In-Ga-Zn oxide (amorphous, 3:2:1 metal atomic ratio), O atom (bonded to 3 In; 1.65 Å from the defect) at an O vacancy holding two H (charge +2; as one H on metal and a hydroxyl; the missing O was bonded to 2 In, 1 Ga and 1 Zn; nearest metals Ga at 1.9 Å, Zn at 2.4 Å, In at 2.7 Å, In at 3.0 Å and In at 3.7 Å) by r2SCAN (remark: not checked against measurements; a learned potential made the glass; without the cell's charged background, about 0.2 eV higher per unit of positive charge; with the core hole its sign may differ) -> O 1s binding energy shift without final-state effects, relative to the O average in the defect-free film 0.14 eV, change in the atom's initial-state O 1s binding energy on introducing the defect 0.66 eV
amorphous In-Ga-Zn oxide (In:Ga:Zn = 3:1:1), O atom (bonded to 2 In and 1 Zn; 3.33 Å from the defect) at an O vacancy holding two H (charge +2; as one H on metal and a hydroxyl; the missing O was bonded to 3 In; nearest metals In at 1.8 Å, In at 2.5 Å, In at 2.7 Å, Zn at 3.3 Å and In at 3.5 Å) by r2SCAN (remark: not checked against measurements; a learned potential made the glass; without the cell's charged background, about 0.2 eV higher per unit of positive charge; with the core hole its sign may differ) -> O 1s binding energy shift without final-state effects, relative to the O average in the defect-free film -0.63 eV, change in the atom's initial-state O 1s binding energy on introducing the defect -0.33 eV
In-Ga-Zn oxide (amorphous, 5:1:3 metal atomic ratio), O atom (neighbours In at 1.99 Å (which has 5 O), In at 2.04 Å (6 O), In at 2.11 Å (6 O)), no defects, quench #4 by r2SCAN (remark: not checked against measurements; a learned potential made the glass) -> O 1s binding energy shift without final-state effects, relative to the O average in the defect-free film -0.33 eV
amorphous In-Ga mixed oxide with a molar In-to-Ga ratio of 1:1, O atom (bonded to 2 In and 1 Ga; 2.81 Å from the defect) at an O vacancy holding two H (charge 0; as two H on metals; the missing O was bonded to 1 In and 2 Ga; nearest metals Ga at 1.8 Å, In at 2.1 Å, Ga at 2.9 Å, Ga at 3.0 Å and Ga at 3.3 Å) by r2SCAN (remark: not checked against measurements; a learned potential made the glass; includes a lasting rearrangement of the glass; with the core hole its sign may differ) -> O 1s binding energy shift without final-state effects, relative to the O average in the defect-free film -0.12 eV, change in the atom's initial-state O 1s binding energy on introducing the defect 0.29 eV
amorphous InGaZnO4, O atom (bonded to 2 In and 1 Ga; 3.43 Å from the defect) at interstitial H (charge -1; as H on metal; nearest metals In at 1.9 Å, In at 2.0 Å, Ga at 3.2 Å, Ga at 3.3 Å and Ga at 3.4 Å) by r2SCAN (remark: not checked against measurements; a learned potential made the glass; usually not the lowest form at this charge; includes a lasting rearrangement of the glass; without the cell's charged background, about 0.2 eV higher per unit of positive charge; with the core hole its sign may differ) -> O 1s binding energy shift without final-state effects, relative to the O average in the defect-free film -0.28 eV, change in the atom's initial-state O 1s binding energy on introducing the defect 0.10 eV
amorphous In-Ga mixed oxide with a molar In-to-Ga ratio of 1:2, O atom (bonded to 1 In and 2 Ga; 3.07 Å from the defect) at an O vacancy holding two H (charge 0; as two H on metals; the missing O was bonded to 4 Ga; nearest metals Ga at 1.6 Å, Ga at 2.1 Å, Ga at 2.3 Å, Ga at 2.3 Å and Ga at 3.2 Å) by r2SCAN (remark: not checked against measurements; a learned potential made the glass; with the core hole its sign may differ) -> O 1s binding energy shift without final-state effects, relative to the O average in the defect-free film -0.05 eV, change in the atom's initial-state O 1s binding energy on introducing the defect -0.20 eV
amorphous In-Ga-Zn oxide (In:Ga:Zn = 2:1:3), O atom (bonded to 2 In and 1 Ga; 3.10 Å from the defect) at an O vacancy (charge 0; the missing O was bonded to 2 In, 1 Ga and 1 Zn; nearest metals In at 1.9 Å, In at 2.2 Å, Ga at 2.4 Å, Zn at 3.0 Å and Zn at 3.4 Å) by r2SCAN (remark: not checked against measurements; a learned potential made the glass; includes a lasting rearrangement of the glass; with the core hole its sign may differ) -> O 1s binding energy shift without final-state effects, relative to the O average in the defect-free film 0.23 eV, change in the atom's initial-state O 1s binding energy on introducing the defect 0.18 eV
amorphous In-Ga mixed oxide with a molar In-to-Ga ratio of 1:5, O atom (bonded to 1 In and 2 Ga; 3.17 Å from the defect) at interstitial H (charge +1; as a hydroxyl; nearest metals Ga at 2.5 Å, Ga at 2.5 Å, Ga at 2.7 Å, Ga at 2.8 Å and Ga at 3.1 Å) by r2SCAN (remark: not checked against measurements; a learned potential made the glass; without the cell's charged background, about 0.2 eV higher per unit of positive charge; with the core hole its sign may differ) -> O 1s binding energy shift without final-state effects, relative to the O average in the defect-free film -0.17 eV, change in the atom's initial-state O 1s binding energy on introducing the defect 0.08 eV
amorphous-phase Ga2O3, O atom (neighbours Ga at 1.90 Å (which has 4 O), Ga at 1.93 Å (5 O), Ga at 1.93 Å (4 O)), no defects, quench #2 by r2SCAN (remark: not checked against measurements; a learned potential made the glass) -> O 1s binding energy shift without final-state effects, relative to the O average in the defect-free film 0.47 eV
In-Ga-Zn oxide (amorphous, 1:1:2 metal atomic ratio), O atom (bonded to 2 Ga; to 1 In and 2 Ga without the defect; 2.71 Å from the defect) at an O vacancy holding one H (charge -1; as H on metal; the missing O was bonded to 1 In, 1 Ga and 2 Zn; nearest metals Zn at 2.0 Å, Ga at 2.0 Å, In at 2.1 Å, Zn at 2.3 Å and Zn at 3.4 Å) by r2SCAN (remark: not checked against measurements; a learned potential made the glass; it may ionize in a larger cell; metals trap two of the electrons, and in HSE06 such forms are almost never as stable as charge +1; without the cell's charged background, about 0.2 eV higher per unit of positive charge; with the core hole its sign may differ) -> O 1s binding energy shift without final-state effects, relative to the O average in the defect-free film 0.09 eV, change in the atom's initial-state O 1s binding energy on introducing the defect -0.26 eV
In-Ga-Zn oxide (amorphous, 2:1:1 metal atomic ratio), O atom (neighbours In at 2.15 Å (which has 5 O), In at 2.17 Å (6 O), In at 2.18 Å (6 O), In at 2.45 Å (6 O)), no defects, quench #4 by r2SCAN (remark: not checked against measurements; a learned potential made the glass) -> O 1s binding energy shift without final-state effects, relative to the O average in the defect-free film -0.45 eV
In-Ga-Zn oxide (amorphous, 5:1:6 metal atomic ratio), O atom (bonded to 1 In and 3 Zn; 2.57 Å from the defect) at an O vacancy (charge 0; the missing O was bonded to 2 In and 2 Zn; nearest metals In at 1.4 Å, Zn at 2.2 Å, Zn at 2.6 Å, Zn at 2.6 Å and In at 2.7 Å) by r2SCAN (remark: not checked against measurements; a learned potential made the glass; with the core hole its sign may differ) -> O 1s binding energy shift without final-state effects, relative to the O average in the defect-free film 0.01 eV, change in the atom's initial-state O 1s binding energy on introducing the defect -0.12 eV
In-Ga-Zn oxide (amorphous, 2:2:1 metal atomic ratio), O atom (bonded to 1 Ga and 2 Zn; to 2 Ga and 2 Zn without the defect; 3.03 Å from the defect) at interstitial H (charge -1; as H on metal; nearest metals Ga at 1.6 Å, Ga at 2.4 Å, Zn at 2.5 Å, Zn at 3.0 Å and In at 3.5 Å) by r2SCAN (remark: not checked against measurements; a learned potential made the glass; usually not the lowest form at this charge; includes a lasting rearrangement of the glass; without the cell's charged background, about 0.2 eV higher per unit of positive charge; with the core hole its sign may differ) -> O 1s binding energy shift without final-state effects, relative to the O average in the defect-free film -0.63 eV, change in the atom's initial-state O 1s binding energy on introducing the defect -0.06 eV
amorphous In-Ga mixed oxide with a molar In-to-Ga ratio of 3:1, O atom (bonded to 4 In; 3.64 Å from the defect) at an O vacancy (charge +2; the missing O was bonded to 4 In and 1 Ga; nearest metals Ga at 2.2 Å, In at 2.2 Å, In at 2.4 Å, In at 2.5 Å and In at 2.6 Å) by r2SCAN (remark: not checked against measurements; a learned potential made the glass; includes a lasting rearrangement of the glass; without the cell's charged background, about 0.2 eV higher per unit of positive charge; with the core hole its sign may differ) -> O 1s binding energy shift without final-state effects, relative to the O average in the defect-free film -0.44 eV, change in the atom's initial-state O 1s binding energy on introducing the defect -0.12 eV
amorphous Ga-Zn mixed oxide with a molar Ga-to-Zn ratio of 2:1, O atom (bonded to 2 Ga and 1 Zn; to 3 Ga and 1 Zn without the defect; 1.91 Å from the defect) at an O vacancy (charge +2; the missing O was bonded to 1 Ga and 2 Zn; nearest metals Ga at 1.9 Å, Zn at 2.9 Å, Ga at 2.9 Å, Zn at 3.0 Å and Zn at 3.1 Å) by r2SCAN (remark: not checked against measurements; a learned potential made the glass; without the cell's charged background, about 0.2 eV higher per unit of positive charge; with the core hole its sign may differ) -> O 1s binding energy shift without final-state effects, relative to the O average in the defect-free film -0.38 eV, change in the atom's initial-state O 1s binding energy on introducing the defect 0.11 eV
In-Ga-Zn oxide (amorphous, 4:2:3 metal atomic ratio), O atom (bonded to 3 In and 1 Ga; 2.38 Å from the defect) at interstitial H (charge -1; as H on metal; nearest metals In at 1.7 Å, In at 2.4 Å, In at 3.1 Å, Zn at 3.3 Å and Zn at 3.6 Å) by r2SCAN (remark: not checked against measurements; a learned potential made the glass; usually not the lowest form at this charge; without the cell's charged background, about 0.2 eV higher per unit of positive charge; with the core hole its sign may differ) -> O 1s binding energy shift without final-state effects, relative to the O average in the defect-free film -0.50 eV, change in the atom's initial-state O 1s binding energy on introducing the defect 0.01 eV
In-Ga-Zn oxide (amorphous, 1:2:1 metal atomic ratio), O atom (bonded to 1 In, 1 Ga and 2 Zn; 2.63 Å from the defect) at interstitial H (charge -1; as H on metal; nearest metals Zn at 1.6 Å, In at 2.2 Å, Ga at 2.2 Å, Ga at 3.3 Å and Zn at 3.6 Å) by r2SCAN (remark: not checked against measurements; a learned potential made the glass; usually not the lowest form at this charge; includes a lasting rearrangement of the glass; without the cell's charged background, about 0.2 eV higher per unit of positive charge; with the core hole its sign may differ) -> O 1s binding energy shift without final-state effects, relative to the O average in the defect-free film -0.13 eV, change in the atom's initial-state O 1s binding energy on introducing the defect -0.09 eV
amorphous In-Zn mixed oxide with a molar In-to-Zn ratio of 1:1, O atom (bonded to 4 Zn; 3.66 Å from the defect) at interstitial H (charge -1; as a hydroxyl; nearest metals Zn at 2.4 Å, Zn at 2.6 Å, Zn at 2.7 Å, Zn at 2.7 Å and Zn at 2.9 Å) by r2SCAN (remark: not checked against measurements; a learned potential made the glass; it may ionize in a larger cell; metals trap two of the electrons, and in HSE06 such forms are almost never as stable as charge +1; includes a lasting rearrangement of the glass; without the cell's charged background, about 0.2 eV higher per unit of positive charge; with the core hole its sign may differ) -> O 1s binding energy shift without final-state effects, relative to the O average in the defect-free film 0.06 eV, change in the atom's initial-state O 1s binding energy on introducing the defect 0.13 eV
In-Ga-Zn oxide (amorphous, 1:3:2 metal atomic ratio), O atom (bonded to 3 Ga; 2.98 Å from the defect) at an O vacancy (charge 0; the missing O was bonded to 3 Ga; nearest metals Ga at 1.4 Å, Ga at 1.7 Å, Ga at 1.9 Å, Zn at 3.5 Å and Zn at 3.5 Å) by r2SCAN (remark: not checked against measurements; a learned potential made the glass; with the core hole its sign may differ) -> O 1s binding energy shift without final-state effects, relative to the O average in the defect-free film 0.42 eV, change in the atom's initial-state O 1s binding energy on introducing the defect -0.14 eV
amorphous In-Zn mixed oxide with a molar In-to-Zn ratio of 5:1, O atom (bonded to 3 In; 3.15 Å from the defect) at an O vacancy (charge 0; the missing O was bonded to 4 In; nearest metals In at 2.1 Å, In at 2.2 Å, In at 2.6 Å, In at 2.7 Å and Zn at 3.3 Å) by r2SCAN (remark: not checked against measurements; a learned potential made the glass; the structure isn't a minimum in HSE06; with the core hole its sign may differ) -> O 1s binding energy shift without final-state effects, relative to the O average in the defect-free film 0.24 eV, change in the atom's initial-state O 1s binding energy on introducing the defect 0.18 eV